PdAgZnIn in No. 216 by HSE06 → calculated band gap 0.0 eV
CaNiO3 in R-3c by r2SCAN+rVV10 (remark: doubtful: it includes the strain energy of another functional's geometry) → energy of formation -1.9 eV per atom
Pd4Ni, slab cut parallel to the (001) plane, approx. thickness: 9 Å, orientation: {100} (parent cubic basis), substitution: Au for outermost Pd by r2SCAN → density of states within about 0.2 eV of the Fermi level 0.630 states/eV per atom, spin polarisation near the Fermi level -52.56 %, largest spin moment on one atom 1.039 μB
Y4C2Te in P21/m, neutral Y vacancy (14-fold site), 28-atom cell by r2SCAN → largest shift of a host atom 0.260 Å
Zn2BiSbO6 in No. 148, F_O defect, 1 of 18 replaced by r2SCAN → lattice constant a 5.359 Å, lattice constant c 16.18 Å, change in volume per atom 2.259 %
Hf2Nb2Zn in I4/mmm, (110) surface, 9.4 Å film by PBEsol → work function 4.5 eV
TiCoAl4 in Amm2, (010) surface, 5.9 Å film by PBEsol → density of states within about 0.2 eV of the Fermi level 0.880 states/eV per atom
BeZn6S4Te3 in Cm, neutral Be interstitial, 28-atom cell by HSE06 → calculated widest gap near the Fermi level 1.563 eV, calculated gap between filled and empty levels 1.563 eV
CaBi2O4 in No. 43, (0 1 0) face, d_slab = 6.0 Å by SOGGA → calculated smallest direct gap 2.467 eV
RbKNaSb in No. 216, (1 1 0) face, d_slab = 5.8 Å by PBEsol → ionization potential 2.0 eV
Nb2Rh2InSb in I-42d, neutral Rh-on-In antisite, 24-atom cell, from the pure elements by SOGGA (remark: doubtful: it includes the strain energy of another functional's geometry) → defect formation energy 3.0 eV
Co3Al4 in No. 12 by MACE-MPA-0 (machine-learned potential) → volume 13 Å³ per atom
ordered Sr0.5Ca1.5Ge in No. 26, (0 1 0) face, d_slab = 9.0 Å by HSE12s (remark: doubtful: it includes the strain energy of another functional's geometry) → surface energy 0.6 J/m²
Cd2HgS3 in P3m1 by PBEsol+D3(BJ) → energy of formation -0.6 eV per atom
SnSb2Te4 in No. 166, Cl_Te defect (3-fold site), 1 of 16 replaced by HSE06 → calculated widest gap near the Fermi level 0.530 eV, calculated gap between filled and empty levels 0.000 eV
Ag2RhAu in No. 65 by LDA → density of states within about 0.4 eV of the Fermi level 0.862 states/eV per atom, spin polarisation near the Fermi level -14.02 %, largest spin moment on one atom 0.417 μB